Relaxed structures from a DFT study of interstitial H at the Te core of the 30° Shockley partial in ZnTe (F-43m)

They can include metastable forms and reference structures, such as a clean host or a free molecule. Learned potentials proposed many of the starting structures, and made any amorphous part.

The defect in the dipole's cell (HTe288Zn288, charge +1), relaxed in r2SCAN:
577
Lattice="23.1802 -21.2111 1.0321 21.8721 21.2111 -1.1864 0 0 17.2967" pbc="T T T"
Te 11.881 10.128 -0.545
Zn 29.392 11.069 -0.54
Te 29.39 13.694 -0.51
Te 16.949 6.608 -0.37
Zn 26.933 7.528 -0.414
Te 19.418 10.138 -0.377
Te 26.91 10.162 -0.439
Zn 14.39 10.999 -0.44
Zn 21.914 11.025 -0.378
Te 14.412 13.666 -0.439
Te 21.921 13.672 -0.36
Zn 16.925 14.538 -0.367
Zn 24.419 14.57 -0.396
Zn 24.527 3.98 -0.258
Te 24.459 6.62 -0.346
Zn 19.445 7.487 -0.34
Te 24.458 17.214 -0.328
Zn 19.497 18.094 -0.275
Te 22.059 3.081 -0.228
Zn 22.239 0.44 -0.061
Zn 29.673 0.504 -0.065
Te 27.244 -0.457 -0.045
Te 19.771 -0.449 -0.043
Zn 14.813 0.428 -0.023
Te 24.94 -3.979 0.128
Zn 19.904 -3.092 0.108
Te 17.425 -3.977 0.163
Zn 27.433 -3.11 0.16
Te 30.055 -7.5 0.299
Te 32.578 -3.919 0.285
Zn 12.431 -3.115 0.282
Zn 32.562 -6.614 0.385
Zn 10.014 -6.633 0.562
Te 9.974 -4.017 0.591
Zn 35.116 -3.141 0.649
Te 40.159 -4.014 0.737
Zn 5.085 -3.082 0.786
Te 35.357 -0.451 0.936
Te 42.815 -0.458 0.891
Te 5.2 -0.431 0.896
Zn 40.356 0.456 0.948
Zn 2.744 0.46 1.011
Te 40.552 3.099 1.171
Zn 5.518 3.982 1.291
Zn 35.692 4.1 1.322
Te 35.68 6.709 1.391
Zn 33.168 0.732 1.542
Zn 8.101 7.482 1.527
Te 10.704 3.022 1.633
Te 33.183 3.29 1.593
Zn 30.657 7.587 1.602
Te 30.653 10.205 1.606
Te 13.164 6.591 1.701
Te 28.197 6.649 1.744
Te 15.653 10.129 1.732
Zn 25.656 11.043 1.731
Zn 28.149 14.582 1.667
Zn 13.201 3.927 1.773
Zn 28.231 4.02 1.824
Te 20.71 6.612 1.832
Zn 15.667 7.469 1.777
Zn 23.196 7.502 1.814
Te 23.168 10.145 1.782
Zn 18.156 11.008 1.781
Te 18.172 13.663 1.795
Te 25.657 13.682 1.754
Zn 20.676 14.551 1.807
Zn 23.23 18.109 1.847
Te 18.305 3.08 1.907
Te 25.789 3.085 1.913
Zn 20.786 3.966 1.92
Te 20.724 17.202 1.877
Zn 11.093 0.384 2.046
Te 23.507 -0.453 2.117
Te 30.971 -0.443 2.125
Zn 18.508 0.438 2.105
Zn 25.97 0.447 2.095
Te 16.047 -0.455 2.161
Te 26.162 -18.103 2.283
Zn 21.188 -17.208 2.306
Te 21.173 -3.975 2.28
Te 28.734 -3.975 2.349
Zn 16.162 -3.097 2.321
Zn 23.658 -3.099 2.273
Te 21.253 -14.563 2.386
Te 28.756 -14.572 2.42
Zn 23.76 -13.681 2.377
Te 23.777 -11.03 2.4
Zn 26.283 -10.161 2.428
Zn 18.785 -10.135 2.427
Te 18.75 -7.497 2.404
Te 26.271 -7.503 2.391
Zn 21.241 -6.62 2.365
Zn 28.775 -6.644 2.447
Te 13.696 -3.998 2.438
Zn 31.24 -3.122 2.397
Zn 16.31 -13.64 2.468
Te 31.301 -11.06 2.531
Te 16.289 -11.012 2.5
Zn 13.749 -6.626 2.507
Zn 33.808 -10.187 2.632
Te 33.82 -7.506 2.572
Zn 11.28 -10.143 2.658
Te 11.266 -7.522 2.694
Zn 36.339 -6.669 2.75
Te 36.388 -3.996 2.814
Zn 8.791 -3.098 2.813
Te 6.296 -3.996 2.922
Zn 38.924 -3.127 2.903
Te 8.838 -0.477 3.118
Te 39.087 -0.464 3.093
Zn 6.422 0.493 3.074
Zn 36.66 0.507 3.121
Zn 44.07 0.456 3.064
Te 1.479 -0.447 3.156
Zn 39.355 4.02 3.348
Te 6.776 3.113 3.459
Te 36.849 3.127 3.458
Zn 34.431 7.577 3.574
Zn 9.353 3.935 3.707
Te 9.354 6.597 3.708
Te 31.927 6.732 3.747
Zn 31.888 4.129 3.774
Zn 11.876 7.447 3.844
Te 11.881 10.125 3.781
Zn 29.39 11.067 3.782
Te 29.386 13.692 3.813
Zn 26.932 7.526 3.91
Te 19.412 10.133 3.947
Te 26.909 10.16 3.885
Zn 14.388 10.996 3.886
Zn 21.909 11.021 3.946
Te 14.411 13.663 3.886
Zn 24.413 14.565 3.926
Te 14.52 3.06 3.975
Te 29.493 3.121 3.991
Zn 17.011 3.951 4.047
Te 16.939 6.602 3.955
Te 24.458 6.619 3.978
Zn 19.436 7.482 3.986
Te 21.916 13.668 3.963
Zn 16.923 14.535 3.958
Te 24.448 17.209 3.993
Zn 19.494 18.093 4.048
Te 22.058 3.08 4.097
Zn 24.525 3.979 4.066
Te 12.351 -0.485 4.307
Te 19.773 -0.452 4.281
Te 27.242 -0.458 4.279
Zn 14.791 0.435 4.323
Zn 22.24 0.439 4.263
Zn 29.672 0.503 4.259
Zn 19.903 -3.094 4.432
Te 22.407 -18.108 4.458
Zn 24.926 -17.214 4.453
Te 24.999 -14.564 4.537
Te 22.501 -7.501 4.532
Zn 24.999 -6.632 4.542
Te 17.427 -3.98 4.485
Te 24.938 -3.979 4.452
Zn 27.431 -3.11 4.484
Te 17.522 -14.555 4.616
Zn 20.024 -13.669 4.557
Zn 27.517 -13.697 4.586
Te 20.026 -11.026 4.585
Te 27.539 -11.037 4.599
Zn 22.526 -10.149 4.561
Te 30.056 -7.505 4.629
Zn 17.491 -6.618 4.567
Te 32.578 -3.92 4.61
Zn 12.445 -3.101 4.608
Zn 30.054 -10.181 4.688
Zn 15.037 -10.135 4.672
Te 15.007 -7.507 4.66
Zn 32.561 -6.615 4.711
Te 12.543 -11.017 4.797
Zn 10.014 -6.656 4.879
Te 9.997 -4.04 4.934
Zn 35.116 -3.141 4.974
Te 40.157 -4.017 5.061
Zn 5.076 -3.094 5.104
Te 42.81 -0.459 5.213
Te 5.172 -0.446 5.219
Te 35.358 -0.451 5.26
Zn 2.725 0.461 5.334
Zn 40.352 0.456 5.272
Zn 10.057 0.305 5.445
Te 40.55 3.099 5.495
Zn 5.524 3.968 5.631
Zn 35.692 4.099 5.647
Te 35.679 6.708 5.716
Zn 33.168 0.731 5.865
Te 10.589 2.958 5.856
Te 33.183 3.289 5.917
Zn 8.113 7.445 5.88
Zn 30.656 7.581 5.924
Te 30.652 10.198 5.927
Te 13.129 6.522 6.022
Zn 28.134 14.561 5.991
Zn 13.141 3.825 6.088
Zn 28.23 4.017 6.147
Te 28.196 6.646 6.067
Zn 15.631 7.433 6.101
Zn 23.191 7.495 6.138
Te 15.638 10.102 6.056
Te 23.16 10.137 6.105
Zn 18.142 10.992 6.105
Zn 25.648 11.03 6.055
Te 18.164 13.65 6.119
Te 25.644 13.667 6.077
Zn 20.668 14.543 6.13
Te 18.299 3.073 6.229
Te 25.788 3.083 6.237
Zn 20.779 3.96 6.243
Te 20.705 6.606 6.154
Te 20.716 17.195 6.2
Zn 23.221 18.102 6.169
Te 23.506 -0.455 6.442
Te 30.971 -0.444 6.449
Zn 18.503 0.431 6.426
Zn 25.969 0.445 6.42
Te 16.048 -0.461 6.487
Te 26.16 -18.106 6.611
Zn 21.186 -17.207 6.63
Te 21.171 -3.976 6.604
Zn 16.155 -3.101 6.639
Zn 23.656 -3.1 6.597
Te 21.251 -14.563 6.711
Zn 23.759 -13.681 6.702
Te 23.775 -11.03 6.725
Te 18.748 -7.497 6.729
Te 26.269 -7.504 6.715
Zn 21.239 -6.62 6.689
Te 28.733 -3.976 6.673
Zn 31.239 -3.123 6.721
Te 28.76 -14.586 6.755
Zn 16.309 -13.641 6.792
Te 16.288 -11.013 6.824
Zn 26.282 -10.162 6.754
Zn 18.783 -10.135 6.751
Zn 13.751 -6.624 6.827
Zn 28.774 -6.645 6.773
Te 13.694 -4.002 6.772
Te 31.303 -11.086 6.867
Te 33.818 -7.513 6.897
Zn 11.284 -10.161 6.976
Zn 33.804 -10.195 6.957
Te 11.274 -7.545 7.007
Zn 36.337 -6.673 7.074
Te 36.387 -3.999 7.138
Zn 8.745 -3.096 7.101
Te 6.269 -4.025 7.245
Zn 38.922 -3.129 7.227
Te 39.086 -0.465 7.418
Zn 6.458 0.384 7.388
Zn 36.658 0.507 7.446
Zn 44.059 0.455 7.388
Te 1.465 -0.453 7.479
Te 8.844 -0.548 7.555
Zn 39.354 4.02 7.672
Te 6.759 3.04 7.793
Te 36.848 3.127 7.783
Zn 34.43 7.575 7.9
Zn 9.339 3.783 8.019
Te 9.366 6.494 8.05
Zn 31.887 4.128 8.099
Te 31.927 6.731 8.071
Te 11.875 10.104 8.101
Zn 29.386 11.051 8.104
Te 29.382 13.672 8.133
Zn 11.864 7.422 8.159
Zn 26.929 7.518 8.233
Te 26.904 10.15 8.208
Zn 14.381 10.985 8.207
Te 14.406 13.654 8.209
Zn 24.405 14.555 8.248
Te 14.495 3.013 8.294
Te 29.492 3.12 8.315
Te 16.93 6.586 8.275
Te 24.455 6.614 8.301
Zn 19.425 7.472 8.306
Te 19.406 10.124 8.27
Zn 21.902 11.013 8.268
Te 21.908 13.66 8.287
Zn 16.919 14.53 8.281
Te 24.433 17.198 8.317
Te 22.055 3.077 8.419
Zn 16.976 3.93 8.358
Zn 24.523 3.975 8.389
Zn 19.491 18.09 8.373
Te 12.322 -0.544 8.577
Te 19.771 -0.453 8.605
Te 27.243 -0.458 8.603
Zn 22.237 0.436 8.586
Zn 29.672 0.502 8.583
Zn 14.73 0.35 8.65
Te 22.404 -18.109 8.783
Zn 24.924 -17.216 8.777
Te 17.424 -3.98 8.809
Te 24.938 -3.979 8.776
Zn 19.9 -3.095 8.757
Zn 27.431 -3.111 8.808
Te 17.52 -14.555 8.941
Te 24.996 -14.566 8.862
Zn 20.022 -13.669 8.881
Zn 27.515 -13.702 8.912
Te 20.024 -11.026 8.909
Te 27.538 -11.041 8.924
Zn 22.524 -10.149 8.886
Te 22.5 -7.501 8.856
Zn 17.489 -6.617 8.893
Zn 24.997 -6.632 8.866
Te 32.577 -3.922 8.934
Zn 30.053 -10.185 9.011
Zn 15.036 -10.137 8.997
Te 15.004 -7.509 8.985
Te 30.055 -7.509 8.953
Zn 32.56 -6.617 9.035
Zn 12.475 -3.088 8.98
Te 12.541 -11.018 9.125
Zn 10.017 -6.699 9.189
Te 10.017 -4.096 9.197
Zn 35.115 -3.143 9.298
Te 40.154 -4.021 9.385
Zn 5.058 -3.111 9.425
Te 5.131 -0.458 9.542
Te 42.807 -0.461 9.54
Te 35.357 -0.452 9.585
Zn 40.35 0.455 9.597
Zn 2.691 0.462 9.66
Te 40.549 3.098 9.82
Zn 5.526 3.954 9.946
Zn 35.691 4.1 9.972
Te 35.678 6.709 10.043
Zn 33.168 0.731 10.191
Te 33.182 3.289 10.242
Zn 8.117 7.427 10.184
Zn 30.656 7.579 10.25
Te 10.704 2.967 10.27
Te 13.156 6.569 10.347
Te 30.651 10.196 10.253
Zn 28.127 14.531 10.311
Zn 13.198 3.902 10.411
Te 28.195 6.645 10.391
Zn 15.658 7.456 10.424
Te 15.647 10.118 10.38
Te 23.157 10.133 10.429
Zn 18.149 11 10.429
Zn 25.645 11.021 10.378
Te 18.166 13.656 10.443
Te 25.636 13.658 10.4
Te 18.293 3.073 10.544
Zn 28.23 4.016 10.472
Te 20.703 6.604 10.476
Zn 23.188 7.491 10.461
Zn 20.669 14.545 10.456
Te 20.714 17.196 10.526
Zn 23.218 18.1 10.496
Te 25.787 3.083 10.561
Zn 20.775 3.959 10.563
Zn 11.205 0.353 10.715
Zn 25.97 0.445 10.743
Te 16.059 -0.469 10.809
Te 23.507 -0.455 10.765
Te 30.97 -0.444 10.773
Zn 18.512 0.434 10.755
Te 26.157 -18.109 10.938
Te 21.172 -3.977 10.928
Zn 23.657 -3.1 10.921
Zn 21.184 -17.208 10.955
Te 21.249 -14.563 11.035
Zn 23.757 -13.681 11.026
Te 23.774 -11.03 11.049
Te 26.268 -7.504 11.039
Zn 21.239 -6.621 11.013
Te 28.732 -3.976 10.997
Zn 16.173 -3.104 10.977
Zn 31.238 -3.123 11.044
Te 28.76 -14.599 11.077
Zn 16.308 -13.641 11.117
Te 16.287 -11.014 11.15
Zn 26.28 -10.161 11.077
Zn 18.782 -10.136 11.076
Te 18.748 -7.498 11.054
Zn 28.774 -6.645 11.095
Te 13.716 -4.03 11.109
Te 31.305 -11.101 11.184
Te 33.818 -7.519 11.219
Zn 13.753 -6.654 11.164
Zn 11.282 -10.164 11.307
Zn 33.804 -10.202 11.276
Te 11.27 -7.547 11.339
Zn 36.336 -6.676 11.397
Zn 8.765 -3.301 11.364
Te 36.386 -4.001 11.462
Te 8.771 -0.631 11.454
Te 6.251 -4.051 11.563
Zn 38.922 -3.13 11.552
Te 39.086 -0.466 11.744
Zn 6.34 0.466 11.705
Zn 44.054 0.455 11.717
Te 1.458 -0.455 11.812
Zn 36.659 0.506 11.771
Zn 39.353 4.019 11.997
Te 6.801 3.061 12.117
Te 36.848 3.126 12.107
Zn 34.429 7.578 12.228
Zn 9.398 3.841 12.371
Zn 31.887 4.129 12.424
Te 9.37 6.529 12.377
Te 31.926 6.732 12.397
Te 11.879 10.117 12.427
Zn 29.39 11.058 12.43
Zn 11.877 7.438 12.488
Te 26.907 10.155 12.533
Zn 14.386 10.993 12.532
Te 14.409 13.661 12.534
Te 29.384 13.682 12.46
Te 14.524 3.06 12.626
Te 29.492 3.121 12.64
Te 16.943 6.6 12.601
Te 24.457 6.617 12.625
Zn 19.438 7.481 12.632
Zn 26.931 7.522 12.558
Te 19.413 10.132 12.595
Zn 21.908 11.018 12.594
Te 21.914 13.665 12.612
Zn 16.922 14.534 12.606
Zn 24.41 14.559 12.575
Te 24.443 17.203 12.64
Te 22.056 3.079 12.74
Zn 17.015 3.947 12.688
Zn 24.524 3.978 12.713
Zn 19.494 18.092 12.7
Te 19.781 -0.453 12.929
Te 27.242 -0.457 12.927
Zn 14.794 0.426 12.941
Zn 22.246 0.44 12.912
Zn 29.672 0.503 12.908
Te 12.343 -0.494 12.996
Te 22.403 -18.109 13.108
Zn 24.923 -17.215 13.104
Te 17.434 -3.985 13.142
Te 24.938 -3.978 13.1
Zn 19.91 -3.095 13.084
Zn 27.431 -3.109 13.131
H 8.987 -0.574 13.13
Te 24.996 -14.565 13.185
Zn 20.021 -13.669 13.205
Zn 27.515 -13.701 13.23
Te 20.024 -11.026 13.233
Te 27.538 -11.041 13.244
Zn 22.523 -10.148 13.209
Te 22.5 -7.5 13.18
Zn 17.494 -6.623 13.22
Zn 24.997 -6.631 13.189
Zn 12.448 -3.131 13.246
Te 17.52 -14.556 13.265
Zn 30.055 -10.19 13.327
Zn 15.037 -10.144 13.327
Te 15.01 -7.516 13.319
Te 30.056 -7.512 13.273
Te 32.577 -3.923 13.257
Zn 32.56 -6.618 13.356
Te 12.54 -11.014 13.456
Zn 10.015 -6.675 13.514
Te 9.992 -4.056 13.545
Zn 35.115 -3.143 13.621
Te 40.156 -4.018 13.71
Zn 5.071 -3.112 13.758
Te 5.172 -0.459 13.876
Te 35.357 -0.452 13.909
Te 42.81 -0.461 13.87
Zn 40.352 0.455 13.923
Zn 2.722 0.459 13.972
Te 40.549 3.098 14.144
Zn 5.534 3.964 14.273
Zn 35.691 4.1 14.297
Te 35.679 6.709 14.367
Zn 33.168 0.732 14.515
Zn 8.116 7.446 14.516
Te 10.715 3.023 14.613
Te 33.183 3.29 14.567
Zn 30.657 7.586 14.575
Te 30.652 10.204 14.58
Zn 28.136 14.557 14.641
Te 13.165 6.586 14.676
Te 28.197 6.649 14.716
Zn 15.668 7.468 14.75
Te 15.653 10.128 14.705
Zn 25.651 11.031 14.703
Te 25.646 13.668 14.726
Zn 13.222 3.922 14.755
Zn 28.231 4.02 14.796
Te 20.71 6.61 14.802
Zn 23.195 7.497 14.786
Te 23.164 10.14 14.754
Zn 18.157 11.007 14.754
Te 18.172 13.663 14.768
Zn 20.677 14.551 14.781
Zn 23.232 18.107 14.823
Te 18.307 3.08 14.875
Te 25.788 3.085 14.885
Zn 20.788 3.964 14.89
Te 20.726 17.201 14.85
Te 16.057 -0.456 15.117
Te 23.509 -0.453 15.092
Te 30.971 -0.443 15.097
Zn 11.012 0.409 15.082
Zn 18.517 0.439 15.07
Zn 25.971 0.448 15.069
Zn 23.661 -3.099 15.247
Te 26.169 -18.109 15.257
Zn 21.184 -17.208 15.279
Zn 23.756 -13.68 15.348
Zn 21.242 -6.621 15.339
Te 21.176 -3.976 15.256
Te 28.733 -3.974 15.319
Zn 16.165 -3.097 15.292
Te 21.25 -14.563 15.358
Te 28.762 -14.589 15.395
Zn 16.31 -13.643 15.443
Te 23.774 -11.029 15.371
Zn 26.28 -10.159 15.397
Zn 18.785 -10.137 15.402
Te 18.752 -7.499 15.381
Te 26.269 -7.502 15.361
Zn 28.774 -6.643 15.414
Te 13.695 -4.001 15.415
Zn 31.239 -3.122 15.368
Te 31.305 -11.086 15.508
Te 16.29 -11.016 15.477
Te 33.819 -7.511 15.543
Zn 13.746 -6.632 15.48
Zn 33.805 -10.192 15.602
Zn 11.279 -10.14 15.633
Te 11.26 -7.518 15.67
Zn 36.338 -6.671 15.722
Zn 8.747 -3.128 15.718
Te 36.387 -3.998 15.786
Te 6.269 -4.028 15.894
Zn 38.923 -3.129 15.876
Te 8.806 -0.574 16.002
Zn 6.463 0.472 16.024
Zn 44.075 0.455 16.039
Te 39.086 -0.465 16.068
Te 1.486 -0.448 16.133
Zn 36.658 0.506 16.094
Zn 39.355 4.018 16.321
Te 6.797 3.09 16.442
Te 36.849 3.126 16.431
Zn 34.429 7.583 16.549
Zn 9.38 3.861 16.714
Zn 31.888 4.131 16.748
Te 9.37 6.551 16.703
Te 31.927 6.735 16.721
Zn 11.877 7.452 16.815
Te 14.536 3.066 16.958
Te 29.493 3.122 16.964
Zn 17.023 3.956 17.017
Te 12.378 -0.487 17.252
Te 22.408 -18.108 17.429
Zn 24.927 -17.215 17.422
Te 24.997 -14.564 17.506
Zn 20.024 -13.67 17.53
Zn 27.512 -13.694 17.55
Zn 22.527 -10.149 17.534
Te 22.503 -7.501 17.505
Zn 17.49 -6.616 17.541
Zn 25 -6.632 17.514
Te 17.522 -14.557 17.59
Te 20.027 -11.027 17.558
Te 27.537 -11.034 17.566
Zn 30.051 -10.173 17.647
Zn 15.036 -10.134 17.647
Te 15.005 -7.505 17.635
Te 12.539 -11.008 17.775
